Calculated properties

HSEsol predicts that Cs3Sb7 (R3) has a volume of 49.8 Å³/atom.